Calculated properties

With an independent-particle absorption spectrum (r2SCAN+rVV10, shifted to G0W0's gap), we obtain for NaTaTe₂ (space group No. 194) a calculated height of the onset of absorption above the band gap of 0.35 eV. Calculations on VO₂(ClO₂) (space group No. 4) with r2SCAN yield an electronic permittivity of 4.56.